Calculations on CuNiTe [F-43m, no. 216] (biaxially strained by -1% in the (001) plane) with r2SCAN+SOC yield an electronic density of states near the Fermi level (within about 0.2 eV) of 0.515 states/eV per atom, an average electron speed at the Fermi level of 5.892 10⁵ m/s, a strain energy of 0.912 meV/atom and a mean in-plane stress (negative in compression) of -0.802 GPa.

With PBEsol+SOC, we obtain for BaRhAsO6 [P312] a magnetization M of 0.22 μ_B/atom.

Calculations on BiSbO3 [Pna21, no. 33] ([100] axis strained uniaxially by +1.5%) with r2SCAN meta-GGA yield an εs of 28.5.

With HSE06 hybrid DFT, we obtain for PbK2S2O8 [R-3m, no. 166] a lattice parameter a of 5.544 Å, a lattice constant c of 21.06 Å, a D_calc of 4.243 g/cc, a mean NN distance of 1.756 Å and an average distance between S and its 4 nearest neighbours of 1.479 Å. In the lab, it shows a = 5.497, c = 20.864 Å (trigonal, powder) and a density of 4.33 g/cm³ (trigonal, directly measured density).